| Crystal | Symmetry | Theory | High-frequency relative permittivity | Optical refractive index | Optical birefringence | Normal-incidence reflectance below the band gap | Electronic polarizability [Å³ per formula unit] |
|---|---|---|---|---|---|---|---|
| Zn2VN3 | Cmc21 | HSE06 | 7.09 | 2.66 | 0.116 | 0.206 | 11.0 |